Calculated properties

Al3PtZr3Si2 (P-62m, No. 189) | r2SCAN | colour CIELAB (L*): 78 | colour CIELAB (a*): -1 | colour CIELAB (b*): 8 | colour CIELAB (C*): 8
AlV (Pmma, No. 51) | r2SCAN | colour CIELAB (L*): 77 | colour CIELAB (a*): 1 | colour CIELAB (b*): 0.00 | colour CIELAB (C*): 1
Sn6Mg5 (Immm, No. 71) | r2SCAN | colour CIELAB (L*): 93 | colour CIELAB (a*): -3 | colour CIELAB (b*): 30 | colour CIELAB (C*): 30
Co2SrSi (P6_3/mmc, No. 194) | r2SCAN | colour CIELAB (L*): 74 | colour CIELAB (a*): -2 | colour CIELAB (b*): -4 | colour CIELAB (C*): 4
CaRh12B6 (R-3m) | r2SCAN | colour CIELAB (L*): 80 | colour CIELAB (a*): 2 | colour CIELAB (b*): 1 | colour CIELAB (C*): 2
BaHfZnAs3 (P21/m) | r2SCAN+rVV10 | colour CIELAB (L*): 67 | colour CIELAB (a*): 2 | colour CIELAB (b*): 6 | colour CIELAB (C*): 6
AlSc3 (P6_3/mmc, No. 194) | r2SCAN | colour CIELAB (L*): 76 | colour CIELAB (a*): 5 | colour CIELAB (b*): 5 | colour CIELAB (C*): 7
Ag2Ca (Fd-3m, No. 227) | r2SCAN | colour CIELAB (L*): 92 | colour CIELAB (a*): -2 | colour CIELAB (b*): 13 | colour CIELAB (C*): 13
AgMgLa (P-6m2, No. 187) | r2SCAN | colour CIELAB (L*): 85 | colour CIELAB (a*): -1 | colour CIELAB (b*): 14 | colour CIELAB (C*): 14
Ag5Cu2La4 (P2/m, No. 10) | r2SCAN | colour CIELAB (L*): 78 | colour CIELAB (a*): 2 | colour CIELAB (b*): 6 | colour CIELAB (C*): 7
Pd4TiZr5 (P4/mmm, No. 123) | r2SCAN | colour CIELAB (L*): 80 | colour CIELAB (a*): 2 | colour CIELAB (b*): 13 | colour CIELAB (C*): 13
Au2La3Sb3 (P6_3/mmc, No. 194) | r2SCAN+rVV10 | colour CIELAB (L*): 73 | colour CIELAB (a*): 3 | colour CIELAB (b*): 1 | colour CIELAB (C*): 4
PtY6Se2S3 (C2/m, No. 12) | r2SCAN | colour CIELAB (L*): 71 | colour CIELAB (a*): 2 | colour CIELAB (b*): 32 | colour CIELAB (C*): 32
GaCu2LaSi (P4/nmm, No. 129) | r2SCAN | colour CIELAB (L*): 74 | colour CIELAB (a*): 1 | colour CIELAB (b*): 2 | colour CIELAB (C*): 2
Pt2NbTa5 (P-4m2, No. 115) | r2SCAN | colour CIELAB (L*): 83 | colour CIELAB (a*): 0.00 | colour CIELAB (b*): -3 | colour CIELAB (C*): 3
SnPd2Ba2 (Immm, No. 71) | r2SCAN | colour CIELAB (L*): 75 | colour CIELAB (a*): -3 | colour CIELAB (b*): 1 | colour CIELAB (C*): 3
SnIrRhHf (I-4m2, No. 119) | r2SCAN | colour CIELAB (L*): 77 | colour CIELAB (a*): 2 | colour CIELAB (b*): -1 | colour CIELAB (C*): 2
Nb2TaTi4Hf2 (P-1, No. 2) | r2SCAN | colour CIELAB (L*): 81 | colour CIELAB (a*): 0.00 | colour CIELAB (b*): 1 | colour CIELAB (C*): 1
ZrY5Sb6 (C2/m, No. 12) | r2SCAN+rVV10 | colour CIELAB (L*): 70 | colour CIELAB (a*): 0.00 | colour CIELAB (b*): 1 | colour CIELAB (C*): 1
Ca2In3Ge2 (Cmmm) | r2SCAN | colour CIELAB (L*): 85 | colour CIELAB (a*): 0.00 | colour CIELAB (b*): 7 | colour CIELAB (C*): 7
Zn8IrSc3 (R3m, No. 160) | r2SCAN | colour CIELAB (L*): 76 | colour CIELAB (a*): 2 | colour CIELAB (b*): 3 | colour CIELAB (C*): 4
Zr5Ni (P4/mmm) | r2SCAN | colour CIELAB (L*): 81 | colour CIELAB (a*): 0.00 | colour CIELAB (b*): 4 | colour CIELAB (C*): 4
CuTi6P2 (P-62m, No. 189) | r2SCAN | colour CIELAB (L*): 78 | colour CIELAB (a*): 2 | colour CIELAB (b*): 2 | colour CIELAB (C*): 3
Y4Pd12Zn (Im-3m) | r2SCAN | colour CIELAB (L*): 80 | colour CIELAB (a*): -3 | colour CIELAB (b*): 2 | colour CIELAB (C*): 4
Rh5Ir6Cu (Immm) | r2SCAN | colour CIELAB (L*): 91 | colour CIELAB (a*): 0.00 | colour CIELAB (b*): 1 | colour CIELAB (C*): 1
Zr5GeSb3 (P6_3/mcm, No. 193) | r2SCAN | colour CIELAB (L*): 76 | colour CIELAB (a*): 3 | colour CIELAB (b*): 6 | colour CIELAB (C*): 7
Sn6Ag4Ba (P-6m2, No. 187) | r2SCAN | colour CIELAB (L*): 88 | colour CIELAB (a*): 1 | colour CIELAB (b*): 2 | colour CIELAB (C*): 2
GaCu6Ni (I4/mmm, No. 139) | r2SCAN | colour CIELAB (L*): 85 | colour CIELAB (a*): -1 | colour CIELAB (b*): 7 | colour CIELAB (C*): 7
CdPdTi (P4/nmm, No. 129) | r2SCAN | colour CIELAB (L*): 84 | colour CIELAB (a*): 1 | colour CIELAB (b*): 8 | colour CIELAB (C*): 8
CaMg6Al (Amm2) | r2SCAN | colour CIELAB (L*): 94 | colour CIELAB (a*): 0.00 | colour CIELAB (b*): 2 | colour CIELAB (C*): 2
SnScSr (P4/nmm, No. 129) | r2SCAN | colour CIELAB (L*): 72 | colour CIELAB (a*): -1 | colour CIELAB (b*): 3 | colour CIELAB (C*): 3
BiY8As3Te4 (R-3m, No. 166) | r2SCAN+rVV10 | colour CIELAB (L*): 59 | colour CIELAB (a*): -1 | colour CIELAB (b*): -5 | colour CIELAB (C*): 5